Computed values

- CoCu (P3m1), iron incorporated on the cobalt sublattice (FeCo) (site 4 of 4), with 25% iron: HSE06 hybrid DFT (remark: doubtful: the run may have ended in a false, metastable or unconverged electronic or spin state) density of states within about 0.4 eV of the Fermi level 0.324 states/eV per atom, spin polarisation near the Fermi level -34.34 %, net spin moment of the cell 8.537 μB, largest spin moment on one atom 3.136 μB
- TaMoN (P4/nmm): rev-vdW-DF2 density of states within about 0.4 eV of the Fermi level 0.286 states/eV per atom
- CaPtP (P-3m1), neutral platinum vacancy (VPt), 54-atom supercell: DFT (PBEsol) (remark: doubtful) density of states within about 0.4 eV of the Fermi level 0.506 states/eV per atom
- LaPdGeN (P4/nmm): TM density of states within about 0.4 eV of the Fermi level 0.368 states/eV per atom
- Mo<sub>6</sub>IrCu (Pm-3), platinum incorporated on the copper sublattice (PtCu), 1 in every 4 substituted: DFT (PBEsol) density of states within about 0.4 eV of the Fermi level 0.981 states/eV per atom
- La5Ag3 (P4/mmm): HSE06 hybrid DFT density of states within about 0.4 eV of the Fermi level 1.012 states/eV per atom
- Hf<sub>2</sub>ZnC (R-3m), neutral hafnium vacancy (VHf), 28-atom supercell: r2SCAN meta-GGA density of states within about 0.4 eV of the Fermi level 0.407 states/eV per atom
- Ta<sub>3</sub>Co<sub>6</sub>AsP<sub>5</sub> (P31m), dopant pair: middle: r2SCAN meta-GGA density of states within about 0.4 eV of the Fermi level 0.559 states/eV per atom, interaction energy of the pair (negative for attraction) -0.030 eV
- HfWTi<sub>2</sub>O<sub>8</sub> (C222): DFT (PBEsol) density of states within about 0.4 eV of the Fermi level 0.571 states/eV per atom, spin polarisation near the Fermi level 41.76 %, largest spin moment on one atom 0.355 μB
- Ta<sub>3</sub>Nb<sub>8</sub> (C2/m), neutral tantalum-on-niobium antisite (TaNb) (next to 3 Nb and 5 Ta), 33-atom supercell: DFT (PBEsol) density of states within about 0.4 eV of the Fermi level 1.369 states/eV per atom
- Ba<sub>2</sub>ZnIn<sub>3</sub>Ga<sub>4</sub> (P-4m2), neutral indium vacancy (VIn) (4-fold site), 30-atom supercell: DFT (PBEsol) density of states within about 0.4 eV of the Fermi level 0.373 states/eV per atom
- Ta<sub>2</sub>Mo<sub>2</sub>S<sub>7</sub>Te (P3m1), neutral molybdenum vacancy (VMo) (site 2 of 2), 36-atom supercell: rev-vdW-DF2 density of states within about 0.4 eV of the Fermi level 0.454 states/eV per atom
- Pd<sub>2</sub>Si (P31m), aluminum incorporated on the palladium sublattice (AlPd) (4-fold site), 1 in every 18 substituted: GAM density of states within about 0.4 eV of the Fermi level 0.208 states/eV per atom
- Ca<sub>2</sub>PdAl<sub>3</sub> (P6<sub>3</sub>/mmc): vdW-DF3-opt2 density of states within about 0.4 eV of the Fermi level 0.447 states/eV per atom
- Sc<sub>8</sub>AsP<sub>5</sub>S<sub>2</sub> (Immm): r2SCAN meta-GGA density of states within about 0.4 eV of the Fermi level 0.241 states/eV per atom, energy of mixing from Sc4As3S and Sc4P3S in the Cmmm structure 4.623 meV/atom
- La<sub>2</sub>Au<sub>3</sub>GaAl<sub>4</sub> (P-4m2), neutral lanthanum vacancy (VLa), 30-atom supercell: DFT (PBEsol) density of states within about 0.4 eV of the Fermi level 0.470 states/eV per atom